DFT results

formula & space group & functional & result \\
\hline
monoclinic NaAcSn$_{2}$Br$_{8}$ & #10 & r2SCAN+rVV10 & mean Bader charge (Na) 0.88 e; mean Bader charge (Ac) 2.18 e; mean Bader charge (Sn) 1.23 e; mean Bader charge (Br) -0.69 e \\
triclinic Rb$_{7}$NaBe$_{2}$O$_{6}$ & #2 & r2SCAN & mean Bader charge (Rb) 0.79 e; mean Bader charge (Na) 0.85 e; mean Bader charge (Be) 1.72 e; mean Bader charge (O) -1.64 e \\
rhombohedral CoSnO$_{3}$ (cobalt metastannate) & #148 & r2SCAN+U shifted to the HSE06 gap & refractive index at long wavelengths 2.02; electronic permittivity 4.08; refractive index at 589 nm 2.07; birefringence at long wavelengths 0.046; birefringence at 589 nm 0.049; Abbe number 26 \\
tetragonal V$_{2}$B & #140 & r2SCAN & permittivity at 633 nm (ε1) 3.3; permittivity at 633 nm (ε2) 32 \\
tetragonal La$_{2}$ZnP$_{4}$ & #115 & r2SCAN & states at the Fermi level 0.21 per eV per atom \\
triclinic Sr$_{2}$CoIrO$_{6}$ & #2 & r2SCAN+U & distance to the next valence band of its spin 0.05 eV \\
monoclinic Ti$_{4}$Mo$_{2}$Al$_{3}$C$_{3}$ & #15 & r2SCAN & states at the Fermi level per eV per atom of its element (Ti 3d) 0.54; states at the Fermi level per eV per atom of its element (Mo 4d) 0.59; states at the Fermi level per eV per atom of its element (Al 3p) 0.12; states at the Fermi level per eV per atom of its element (C 2p) 0.064 \\
trigonal NaPbVCl$_{6}$ & #149 & HSE06 & computed band gap 2.9 eV \\
tetragonal Rh$_{2}$FeSn & #139 & r2SCAN & plasma frequency 5.14 eV; rms Fermi velocity 7.65 ×10⁵ m/s; resistivity times mean free path 15.9 ×10⁻¹⁶ Ω m²; lowest plasma frequency 4.25 eV; highest plasma frequency 6.58 eV; resistivity times mean free path along best axis 9.79 ×10⁻¹⁶ Ω m² \\
Pb3CdSe4 & R-3m & r2SCAN+SOC & valence spin splitting 0.00 meV; valence spin splitting coefficient α 0.00 eV Å; conduction spin splitting 0.00 meV; conduction spin splitting coefficient α 0.00 eV Å \\
tetragonal CaPtAuAl$_{2}$ & #129 & r2SCAN & field gradient Vzz (Ca) 1.25 ×10²¹ V/m²; field gradient's asymmetry (Ca) 0.00; quadrupole coupling size (Ca) 1.24 MHz; highest NQR line (Ca) 0.265 MHz \\
trigonal BaCaFe$_{4}$O$_{8}$ & #162 & GW (G0W0 from r2SCAN) & computed least direct gap 4.20 eV; computed band gap with spin-orbit coupling 4.18 eV; quasiparticle weight at valence top 0.69; quasiparticle weight at conduction bottom 0.65 \\